r2SCAN gives O at the Σ17 (410)[001] symmetric tilt grain boundary in fcc Cu (1.26 solute atoms per nm²) (remark: this method missed its lab check) a lowest segregation energy E_seg,min with respect to the most stable solute site in bulk Cu (negative if bound) of -1.31 eV.